* CuAu-ordered Ga2SbAs (space group P-4m2, no. 115): r2SCAN computed Kane energy of the transition across the least direct gap 6.58 eV
* GaSe (space group P-3m1, no. 164): r2SCAN computed Kane energy of the transition across the least direct gap 2.67 eV
* HgIn2Se2 (space group P-3m1): r2SCAN computed Kane energy of the transition across the least direct gap 3.73 eV
* Li2BaNb4O8 (space group P2_1/m, no. 11): r2SCAN+rVV10 computed Kane energy of the transition across the least direct gap 0.00 eV
* Ta2O3Br3 (space group Amm2, no. 38), gap: G0W0, wavelength: 589, thickness: 500: r2SCAN computed Kane energy of the transition across the least direct gap 0.00 eV
* YZr3Ni5Sb5 (space group P1, no. 1): r2SCAN computed Kane energy of the transition across the least direct gap 0.03 eV
* TaW5ReS22 (space group P1, no. 1): r2SCAN computed Kane energy of the transition across the least direct gap 0.02 eV
* TaW2ReS8 (space group Amm2, no. 38): r2SCAN computed Kane energy of the transition across the least direct gap 0.02 eV
* Zn3Ge2Te5 (space group Cm, no. 8): r2SCAN computed Kane energy of the transition across the least direct gap 3.82 eV
* Ba3InAsP2 (space group Cmce), gap: G0W0, wavelength: 589, thickness: 50: r2SCAN computed Kane energy of the transition across the least direct gap 0.00 eV
* Ca9Hg11O20 (space group P-1, no. 2), gap: HSE06, wavelength: 589, thickness: 500: r2SCAN computed Kane energy of the transition across the least direct gap 0.01 eV
* NaGaAs4 (space group Pnma, no. 62), gap: G0W0, wavelength: 589, thickness: 30: r2SCAN+rVV10 computed Kane energy of the transition across the least direct gap 0.00 eV